According to harmonic transition-state theory on RPBE//rev-vdW-DF2, the reaction TiCpCl3* + SiH3* → TiCpCl2* + SiH3Cl* on Si-terminated C54-TiSi2(111) (remark: a pose with a barely broken bond is lower; only an estimate, as no saddle converged) has a log10 of the backward rate constant in site⁻¹ s⁻¹ at 300 °C and unit coverages of 4.9.
According to HSE06 ΔSCF on r²SCAN geometries, a Zn atom (with a share of the trapped electrons; neighbours O at 1.91, 1.98 and 2.08 Å; nearest metal Zn at 2.61 Å; 4.59 Å from the defect) at interstitial H (charge -1; as a hydroxyl; nearest metals In at 2.5 Å, In at 2.6 Å, Zn at 2.6 Å, Zn at 2.8 Å and In at 2.9 Å) in amorphous multicomponent oxide with In, Ga and Zn cations in a mole ratio of 1:1:2 (remark: not checked against measurements; a learned potential made the glass; metals trap two of the electrons, and in HSE06 such forms are almost never as stable as charge +1; without the cell's charged background, about 0.2 eV higher per unit of positive charge) has a Zn 2p binding energy relative to the average for zinc in the defect-free film of -0.28 eV.
According to rev-vdW-DF2, the Mo₂N(001) slab (β phase, Mo/N termination) with Mo(HBr)(NH)Br₃ adsorbed (remark: this method missed its lab check) has a formation energy w.r.t. Mo(s) + HBr(g) + NH₃(g) + H₂(g) of -6.18 eV.
At the PBEsol level, polar o-Hf₀.₅Zr₀.₅O₂ with 12.5% of the cations replaced by Lu and 3.12% of the O sites left vacant as compensation (fully relaxed, one Hf₁₄Zr₁₄Lu₄O₆₂ special quasirandom structure (SQS), single-domain, x_1 along the long axis and x_3 along P, with P referenced to fluorite) (remark: not checked against measurements; functionals disagree widely) shows an e33 of -0.55 C m⁻².
At the PBEsol level, O at the Σ5 (001) twist grain boundary in bcc Mo (one solute atom per 0.99 nm²) (remark: only its sign in r2SCAN was checked against measurements) shows a Rice-Wang strengthening energy per solute atom (positive = strengthening, negative = embrittling), solute in its most stable site on either fracture surface of -1.22 eV.
At the r²SCAN level, CoSi₂ (fluorite, C1), Σ11 (113)[11̄0] symmetric tilt GB, Cl on Co site (most compressed Co substitutional site, solute coverage 1/0.94 nm⁻²) (remark: not checked against measurements; the solute relaxes over 1 Å off that site) shows an impurity segregation energy with respect to a substitutional lattice site in bulk CoSi₂ (negative if bound) of 0.67 eV.
At the transition-state theory on rev-vdW-DF2//r²SCAN+rVV10 level, the reaction Ru(tmm)(CO)3 → Ru(tmm)(CO)2* + CO (Ru(tmm)(CO)3 = tricarbonyl(trimethylenemethane)ruthenium) at a full inhibitor layer of butyltrihydroxysilane (bound by Si(nBu)(OH)3 + H* → SiC4H11O2* + H2O; 2.8 per nm²), less one molecule per cell, on amorphous SiO₂ surface with an OH density of 4.1 nm⁻² (1.45 nm² surface unit cell, gas-phase pressure of 10 Pa) (remark: not checked against measurements; one patch of a glass that a learned potential made; the slab has a lower form; with estimated vibrations) shows a log10(k/s⁻¹) from the adsorbed state at 250 °C of -5.2.
According to r²SCAN ΔSCF on r²SCAN+rVV10 geometries, a surface Ru atom (bonded to H and 9 Ru, and to C of the adsorbate; level with the adsorbate-free surface's top heavy atom; one of 2 alike) beside intact adsorbed C2H4 on bare Ru(0001) (coverage 0.99 per nm²) has a BE(Ru 3d5/2) relative to the Fermi edge with single-line experimental calibration of 279.75 eV, a Ru 3d5/2 binding energy shift relative to the substrate peak of -0.25 eV, an initial-state contribution to the Ru 3d5/2 core-level shift relative to the substrate peak of -0.22 eV and a relaxation contribution to the Ru 3d5/2 chemical shift with respect to the substrate peak of -0.03 eV.
At the harmonic transition-state theory on r²SCAN+rVV10//rev-vdW-DF2 level, the dissociation of adsorbed PH₃ into adsorbed PH₂ and H on Rh(211) (remark: the same calculation in rev-vdW-DF2 missed its lab check on barriers; the saddle is mainly another motion than the bond's breaking; the slab's lower magnetic state isn't used) shows a lg(k_fwd/s⁻¹) at 200 °C of 12.2, a lg(k_fwd/s⁻¹) at 300 °C of 12.2, a lg(k_fwd/s⁻¹) at 400 °C of 12.2, a log10 of the backward rate constant in site⁻¹ s⁻¹ at 300 °C and unit coverages of 2.8 and a log10 of the reaction probability per incident gas molecule at 300 °C of 0.0.
According to HSE06 on r²SCAN geometries, an O atom (bonded to 3 Ga; 3.08 Å from the defect) at an O vacancy holding one H (charge -1; as H on metal; the missing O was bonded to 3 Ga; nearest metals Ga at 1.6 Å, Ga at 1.6 Å, Ga at 2.1 Å, Ga at 3.3 Å and Ga at 3.4 Å) in amorphous Ga₂O₃ (remark: such values missed their lab check; a learned potential made the glass; metals trap two of the electrons, and in HSE06 such forms are almost never as stable as charge +1; the sign means little, as η is near 1) has a C_Q (e²qQ/h) of ¹⁷O of -3.48 MHz.
According to transition-state theory on r²SCAN+rVV10, the reaction Hf(NMe2)4 → C8H23HfN4* + H* (by C-H scission; Hf(NMe2)4 = tetrakis(dimethylamido)hafnium) at a full inhibitor layer of butanethiol (bound by BuSH → C4H9S* + ½ H2; 5.4 per nm²) on clean Pt(111) (1.67 nm² surface unit cell, gas-phase pressure of 10 Pa) (remark: not checked against measurements; a higher saddle may lie on the way; a surface atom is drawn up, over an unknown barrier; an unconfirmed saddle; with estimated vibrations) has an Arrhenius parameter Ea for the rate constant from the adsorbed state at 250 °C of 2.39 eV, a log10 of the pre-exponential factor for the reaction from the adsorbed state in s⁻¹ at 250 °C of 9.2, a log10(k/s⁻¹) from the adsorbed state at 250 °C of -13.8 and a base-10 logarithm of the reactive sticking coefficient, 250 °C of -28.0.
According to r²SCAN+rVV10, a 2-atom Ag cluster on bare α-Al2O3(0001) (lowest flat-lying form) (remark: the flat form isn't level) has a minimum intra-cluster Ag-Ag bond length of 2.60 Å, a shortest distance to a surface O atom of 2.29 Å, a cluster net charge from Bader analysis of 0.00 e, a Hirshfeld-partitioned net spin moment on the supported cluster of 0.0 μB and a cluster/support interaction energy with the isolated cluster kept at its adsorbed geometry (positive for attraction) of 1.88 eV.